## Ca2CrO4 in I4/mmm, no spin
DFT-PBEsol results
lattice parameter a: 3.611 Å
c: 12.12 Å
density: 4.123 g/cc
mean distance to the closest neighbouring atom: 1.987 Å

## As6La5Y in C2/m
DFT-r2SCAN results
lattice parameter a: 7.518 Å
cell length b: 13.02 Å
c: 7.517 Å
density: 5.903 g/cc
mean distance to the closest neighbouring atom: 3.033 Å
conventional-cell β: 109.5 degrees

## Sr2RuFeO6 in C2/m
DFT-PBEsol results
lattice parameter a: 9.443 Å
cell length b: 5.455 Å
c: 5.496 Å
density: 6.176 g/cc
mean distance to the closest neighbouring atom: 2.045 Å
conventional-cell β: 125.6 degrees

## MoPt3Cu2 in P4/mmm, +0.5% biaxial strain in the (001) plane
DFT-r2SCAN results
lattice parameter a: 2.782 Å
c: 10.93 Å
density: 15.87 g/cc
mean distance to the closest neighbouring atom: 2.661 Å
shortest Cu–neighbor distance in the first coordination shell: 2.618 Å
distance from copper to the furthest atom in its first coordination sphere: 2.782 Å